With BLYP, we obtain for Ti3P-type Nb3Si (P42/n, no. 86) (remark: doubtful: it includes the strain energy of another functional's geometry) an E_f of -0.30 eV per atom. With PBEsol, we obtain for Sc3AlO6 (Pm, no. 6) an E_f of -3.28 eV per atom.